| Compound | System | Functional | Remark | Arrhenius activation energy of the reaction from the adsorbed state at 250 °C [eV] | log10[k(250 °C)/s⁻¹] for the adsorbed precursor state reacting | Base-10 logarithm of the reverse rate coefficient in s⁻¹ at 250 °C | log10 of the reaction probability at 250 °C |
|---|---|---|---|---|---|---|---|
| amorphous SiO2 with 4.1 OH per nm² | reaction O-H* + AlMe3 → O-AlMe2* + CH4 (AlMe3 = trimethylaluminium) at a full inhibitor layer of (dimethylamino)trimethylsilane (bound by SiMe3(NMe2) + H* → SiC3H9* + C2H7N; 2.8 per nm²), 1.45 nm² cell, gas at 10 Pa | transition-state theory on HSE06-D3(BJ)//r²SCAN+rVV10 | not checked against measurements; one patch of a glass that a learned potential made; the slab has a lower form; with estimated vibrations | 1.14 | -2.7 | -11.3 | -13.7 |
| amorphous Si3N4 with 4.3×10¹⁴ cm⁻² NH2 and 4.3×10¹⁴ cm⁻² NH | reaction [CH3O3S]* + Mo(CO)6 → [CH3O3S]Mo(CO)5* + CO at a full inhibitor layer of methanesulfonic acid (bound by MeSO3H + NH2* → CH3SO3* + NH3; 3.4 per nm²), less one molecule per cell,, 1.16 nm² periodic slab, gas held at 10 Pa | transition-state theory on ωB97M-V//r²SCAN+rVV10 | not checked against measurements; its edge-sharing tetrahedra may be unusually reactive; one patch of a glass that a learned potential made; the slab has a lower form; with estimated vibrations | 1.54 | -2.0 | 9.6 | -12.3 |